Calculated properties

crystal; space group; theory; result
monoclinic sodium lithium barium chloride (NaLiBa₂Cl₆); P2₁/c; r²SCAN+rVV10; "electron mass (along b) 1.9 m_e; electron mass (at 6° from a) 2.3 m_e; electron mass (at 6° from the normal to the ab plane) 7.4 m_e"
hexagonal gallium zirconium nitride (GaZr₃N₂); P6₃/mmc; r²SCAN; bulk modulus 181 GPa
hexagonal HfZrSbAs; P6₃mc; r²SCAN; "plasma frequency 2.52 eV; rms Fermi velocity 4.53 ×10⁵ m/s; resistivity times mean free path 38.3 ×10⁻¹⁶ Ω m²; lowest plasma frequency 2.22 eV; highest plasma frequency 2.66 eV; resistivity times mean free path along best axis 34.7 ×10⁻¹⁶ Ω m²"
triclinic C₆H₁₆Cl₄N₂O₄Pd; P1̄; r²SCAN+rVV10; "energy above hull 107 meV/atom; cohesive energy 4.07 eV/atom; density 1.98 g/cm³"
FrHBr2; C2/c; HSE; theoretical band gap 5.5 eV
NaYTe2; R-3m; r²SCAN+rVV10; "electrons per atom (filled shells, Y 4d) 1.8; electrons per atom (filled shells, Te 5s) 1.7; band centre from the valence band top (filled shells, Te 5s) -10.27 eV; electrons per atom (filled shells, Te 5p) 4.8; band centre from the valence band top (filled shells, Te 5p) -1.83 eV"
tetragonal PdCu₃Zn₄ intermetallic; I4/mmm; r²SCAN; "colour CIELAB (L*) 91; colour CIELAB (a*) -1; colour CIELAB (b*) 36; colour CIELAB (C*) 36"
orthorhombic Fe₃Ni₃Pd₂ intermetallic; Pmmm; r²SCAN; bulk modulus 188 GPa
monoclinic Ag₂MgP₂S₆; C2/c; HSE; "theoretical least direct gap 3.71 eV; theoretical band gap with spin-orbit coupling 3.55 eV"
NaVP2S6; Fdd2; r²SCAN; magnetisation 0.098 T
orthorhombic lanthanum titanium niobium oxide (LaTiNbO₆); Pna2₁; r²SCAN; volume 13 Å³/atom
β-Nb₃Cl₈; R3̄m; r²SCAN+rVV10 shifted to the HSE06 gap; "refractive index at 589 nm (across c) 2.62; refractive index at 589 nm (along c) 1.90"